Computed values

zinc-blende CdTe (F-43m), Bi on Te's site | r2SCAN+rVV10 | distance from the Bi atom to its nearest neighbour, Cd (charge 0) 2.80 Å | displacement of the Bi atom from the lattice site (charge 0) 0.08 Å